A15 Mo3Sn (Pm-3n): calculated and measured properties

### Lattice constant a
| source | value | notes |
|---|---|---|
| r2SCAN | 5.094 Å | calculated |
| measured | 5.094 Å | A15 |